## a-InGaZnO$_4$ surface at a coverage of 6.9 OH/nm², band of the Ga-O stretch of OH bonded to Ga (one mode per cell) at the reacting site before the step O-H* + O-Si(SiCl3)Cl2* → (O)2Si(SiCl3)Cl* + HCl (earlier: Si2Cl6 binds at O-H and loses Cl as HCl; SiCl3 = trichlorosilyl), 1.2 nm² cell
GGA-PBEsol results
remark: not checked against measurements; one small patch, and a learned potential made the glass; rough, from few k-points
I$_{IR}$ per cell (in-plane, x + y): 92 km/mol